Simulation summary

Compound & Symmetry & Case & Method & Remark & Result \\
\hline
SiH4* + Br* → SiH3* + HBr* on Si-terminated C54-TiSi2(111) & - & - & harmonic transition-state theory on rev-vdW-DF2 & this method missed its lab check on barriers & log₁₀(k_−1/s⁻¹), reverse step, per site with θ = 1 for each reacting adsorbate, T = 300 °C 10.6 \\
amorphous In-Ga-Zn oxide (In:Ga:Zn = 5:1:6) & - & O atom (bonded to 2 In and 1 Zn at 1.89 to 2.11 Å), defect-free, quenched sample 1 & LAK on r2SCAN geometries & such values missed their lab check; a learned potential made the glass & C_Q(¹⁷O) 4.15 MHz \\
Ru(0001) with a quarter monolayer of atomic oxygen adsorbed at hcp hollows in a (2×2) arrangement & - & surface Ru atom (bonded to O and 9 Ru, and to N of the adsorbate; 0.9 Å below the adsorbate-free surface's top heavy atom; one of 2 alike) beside the adsorbed product of the step Ti(NMe2)4 → Ti(NMe2)3* + NMe2*, surface concentration Γ = 0.99 nm⁻² & RPBE ΔSCF on r2SCAN+rVV10 geometries & its lab check passed, but had no case like this; the product may have lower forms & Ru 3d5/2 core-electron binding energy (CEBE) from E_F on a scale anchored to one measured line 280.15 eV; Ru 3d5/2 relative binding energy (substrate line set to zero) 0.16 eV \\
InGaZnO4 in the amorphous state & - & O atom (bonded to 2 In, 1 Ga and 1 Zn; 3.96 Å from the defect) at interstitial H (charge +1; as a hydroxyl; nearest metals Ga at 2.4 Å, In at 2.5 Å, In at 2.7 Å, In at 2.9 Å and In at 3.0 Å) & LAK on r2SCAN geometries & such values missed their lab check; a learned potential made the glass & C_Q(¹⁷O) 1.74 MHz \\
reaction Rh(C2H4)2(Cp)* → Rh(C2H4)(Cp)* + C2H4* on Rh(111) precovered with 1.9 (Cp) per nm² & - & supercell area of 1.57 nm² & harmonic transition-state theory on RPBE//rev-vdW-DF2 & only an estimate, as no saddle converged; may be too fast, as any rise to the separated fragments isn't counted; the reactant is unbound in this method, so this means little & log10 k_fwd (s⁻¹) at 200 °C 5.3; log10 k_fwd (s⁻¹) at 300 °C 7.0; log10 k_fwd (s⁻¹) at 400 °C 8.2 \\
Al & Fm-3m & F-H pair (F off-centre on a vacant Al site and interstitial H), 108-site supercell, 3.05 Å apart, sharing no host neighbours, F beside 3 Al, H beside 3 Al & r2SCAN & not checked against measurements; may include binding to the vacancy beside F; the interaction reaches far, so further shells and periodic images may matter & E_bind (> 0 attractive, < 0 repulsive) 0.435 eV \\
dissociative electron attachment to gas-phase HfH2F yielding H⁻ and HfHF & - & - & B2GP-PLYP-D3(BJ)//ωB97X-D3(BJ) & not checked against measurements; a structure keeps a stray imaginary mode & thermochemical threshold at 0 K 2.69 eV \\
gas-phase DEA pathway of Ni(CO)3(PF3) with Ni(CO)3⁻ as the ionic fragment and PF3 as the neutral fragment & - & - & r2SCAN-D4//ωB97X-D3(BJ) & not checked against measurements & thermochemical threshold at 0 K -0.14 eV \\